Calculated properties

Calculations on Li1 Sc3 Te4 [I4/mmm, no. 139] with r²SCAN+rVV10 yield a Wulff shape elongation of 1, a flatness of the Wulff polyhedron of 1.01, a Wulff-averaged surface energy of 0.503 J/m², a formation energy of a 5 nm nanoparticle of -1.228 eV per atom and a sphericity of the equilibrium crystal shape of 0.81. With r2SCAN, we obtain for Al1 N3 Sc4 [P63/mmc, no. 194] a Wulff shape elongation of 1.37, a flatness of the Wulff polyhedron of 1, a proportion of the equilibrium particle surface occupied by the dominant facet type of 57 %, a Wulff-averaged surface energy of 1.649 J/m², a formation energy of a 5 nm nanoparticle of -1.545 eV per atom and a sphericity of the equilibrium crystal shape of 0.91. Calculations on O6 Sb1 Ta1 Ti1 [P-1, no. 2] with r²SCAN+U yield a Wulff shape elongation of 1.08, a flatness of the Wulff polyhedron of 1.57, a proportion of the equilibrium particle surface occupied by the dominant facet type of 35 %, a Wulff-averaged surface energy of 0.74 J/m², a formation energy of a 5 nm nanoparticle of -2.697 eV per atom and a sphericity of the equilibrium crystal shape of 0.88. Calculations on B1 Nb2 Sn1 [P63/mmc, no. 194] with r2SCAN yield a Wulff shape elongation of 1.09, a flatness of the Wulff polyhedron of 1, a proportion of the equilibrium particle surface occupied by the dominant facet type of 41 %, a Wulff-averaged surface energy of 1.97 J/m², a formation energy of a 5 nm nanoparticle of -0.224 eV per atom and a sphericity of the equilibrium crystal shape of 0.95. With r2SCAN, we obtain for Ca1 Rh4 Y1 [F-43m, no. 216] a Wulff shape elongation of 1, a flatness of the Wulff polyhedron of 1, a Wulff-averaged surface energy of 1.77 J/m², a formation energy of a 5 nm nanoparticle of -0.390 eV per atom and a sphericity of the equilibrium crystal shape of 0.98. With r2SCAN, we obtain for Er1 P1 Pt1 [P-6m2, no. 187] a Wulff shape elongation of 1, a flatness of the Wulff polyhedron of 1.15, a Wulff-averaged surface energy of 1.30 J/m², a formation energy of a 5 nm nanoparticle of -1.318 eV per atom and a sphericity of the equilibrium crystal shape of 0.92. With r2SCAN, we obtain for B1 Rh3 Th1 [Pm-3m, no. 221] a Wulff shape elongation of 1, a flatness of the Wulff polyhedron of 1, a proportion of the equilibrium particle surface occupied by the dominant facet type of 37 %, a Wulff-averaged surface energy of 1.967 J/m², a formation energy of a 5 nm nanoparticle of -0.691 eV per atom and a sphericity of the equilibrium crystal shape of 0.97. With r²SCAN+rVV10, we obtain for CeCu4Al8 [I4/mmm] a Wulff shape elongation of 1.04, a flatness of the Wulff polyhedron of 1, a proportion of the equilibrium particle surface occupied by the dominant facet type of 31 %, a Wulff-averaged surface energy of 1.43 J/m², a formation energy of a 5 nm nanoparticle of -0.159 eV per atom and a sphericity of the equilibrium crystal shape of 0.96. Calculations on laihunite (Fe3Si2O8) with r2SCAN yield a Wulff shape elongation of 1.29, a flatness of the Wulff polyhedron of 1.05, a proportion of the equilibrium particle surface occupied by the dominant facet type of 29 %, a Wulff-averaged surface energy of 0.84 J/m², a formation energy of a 5 nm nanoparticle of -2.113 eV per atom and a sphericity of the equilibrium crystal shape of 0.908. With r2SCAN, we obtain for Co3 Ni7 [C2/m, no. 12] a Wulff shape elongation of 1.016, a flatness of the Wulff polyhedron of 1, a Wulff-averaged surface energy of 2.28 J/m², a formation energy of a 5 nm nanoparticle of 0.199 eV per atom and a sphericity of the equilibrium crystal shape of 0.92. Calculations on N4 Ta1 Y3 [Cmmm, no. 65] with r²SCAN+rVV10 yield a Wulff shape elongation of 1.09, a flatness of the Wulff polyhedron of 1.001, a proportion of the equilibrium particle surface occupied by the dominant facet type of 66 %, a Wulff-averaged surface energy of 1.46 J/m², a formation energy of a 5 nm nanoparticle of -1.644 eV per atom and a sphericity of the equilibrium crystal shape of 0.81. With r²SCAN+rVV10, we obtain for Ge(TeO3)2 [P21/c] (remark: with most of the surface rearranged) a Wulff shape elongation of 1.17, a flatness of the Wulff polyhedron of 1.13, a proportion of the equilibrium particle surface occupied by the dominant facet type of 51 %, a Wulff-averaged surface energy of 0.784 J/m², a formation energy of a 5 nm nanoparticle of -1.277 eV per atom and a sphericity of the equilibrium crystal shape of 0.90. With r2SCAN, we obtain for Mo1 N6 Ti5 [C2/m, no. 12] a Wulff shape elongation of 1, a flatness of the Wulff polyhedron of 1.01, a Wulff-averaged surface energy of 1.39 J/m², a formation energy of a 5 nm nanoparticle of -1.562 eV per atom and a sphericity of the equilibrium crystal shape of 0.81. With r²SCAN+rVV10, we obtain for In2SnTe [I-42d] a Wulff shape elongation of 1.08, a flatness of the Wulff polyhedron of 1, a proportion of the equilibrium particle surface occupied by the dominant facet type of 36 %, a Wulff-averaged surface energy of 0.514 J/m², a formation energy of a 5 nm nanoparticle of -0.055 eV per atom and a sphericity of the equilibrium crystal shape of 0.96. With r2SCAN, we obtain for Sc3Fe2Si3 [Cmcm] a Wulff shape elongation of 1.13, a flatness of the Wulff polyhedron of 1.243, a proportion of the equilibrium particle surface occupied by the dominant facet type of 22 %, a Wulff-averaged surface energy of 1.66 J/m², a formation energy of a 5 nm nanoparticle of -0.462 eV per atom and a sphericity of the equilibrium crystal shape of 0.94. With r²SCAN+rVV10, we obtain for lead(IV) sulfide (PbS2) [I4/mcm, no. 140] a Wulff shape elongation of 1, a flatness of the Wulff polyhedron of 1.22, a proportion of the equilibrium particle surface occupied by the dominant facet type of 64 %, a Wulff-averaged surface energy of 0.45 J/m², a formation energy of a 5 nm nanoparticle of -0.336 eV per atom and a sphericity of the equilibrium crystal shape of 0.93.